DFT results

| Compound | Symmetry | Theory | Result |
|---|---|---|---|
| BaGa$_{2}$SiSe$_{6}$ | P1 | strained cells' stresses (r²SCAN+rVV10) | input longitudinal modulus for the AMSET calculation 58 GPa |
| K2ThS3 | C2/m | r²SCAN+rVV10 | net spin moment 0.00 μ_B/atom |
| AgZn$_{2}$AlS$_{4}$ | I$\bar{4}$2m | r²SCAN+rVV10 | shear modulus 27 GPa; E 74 GPa |
| TiGeO$_{4}$ | Cmmm | AMSET without the carriers' screening of phonons (r²SCAN's bands fitted to HSE06's, with spin-orbit coupling) | p-type carrier mobility at 900 K computed with AMSET 1 cm² V⁻¹ s⁻¹; (S²σ)_max for hole doping (AMSET, T = 900 K) 2.8 μW/(cm K²); S (AMSET, p = 10¹⁹ cm⁻³, T = 900 K) 467 μV K⁻¹; figure of merit zT at 900 K and optimal hole doping, using an assumed value of κ$_{l}$ 0.20; second-best-axis μ$_{p}$ at 900 K computed with AMSET 2 cm² V⁻¹ s⁻¹; 1/τ$_{POP}$ (holes, pure crystal, 900 K) 645.4 per ps |